Simulation summary

According to RPBE, diffusion of zirconium-site niobium via zirconium vacancies in rock-salt ZrN (No. 225) (path: the lowest for long-range travel) (remark: not checked against measurements) has a migration barrier of 4.00 eV.

At the rev-vdW-DF2 level, the reaction Rh(MeCp)(chd)* + O* → Rh(cyclo[CH2CHCHCHCHCH])(MeCp)* + OH* on Rh(100) (chd: 1,3-cyclohexadiene) shows a C-H distance in the transition state (breaking bond) of 1.33 Å, a H-O distance in the transition state (forming bond) of 1.25 Å, a magnitude of the transition state's imaginary frequency (rigid slab) of 1253 cm-1, a net Bader charge on the adsorbate in the transition state of -0.64 e and a zero-point correction to the forward barrier of -0.17 eV.